An H atom (of a hydroxyl; nearest O at 0.989 and 1.64 Å; its O has Zn at 1.87 Å (which has 4 O), Zn at 1.93 Å (4 O)) at interstitial H (charge +1; as a hydroxyl; nearest metals Zn at 2.4 Å, Zn at 2.5 Å, Zn at 2.7 Å, In at 3.1 Å and Ga at 3.4 Å) in InGaZnO4 in a low-density amorphous state at 5.53 g/cm³ was studied in r2SCAN (remark: such values missed their lab check, which had only other elements; a learned potential made the glass; includes a lasting rearrangement of the glass), where its electric quadrupole coupling constant C_Q of the ²H nucleus equals 0.214 MHz and its quadrupolar asymmetry equals 0.08.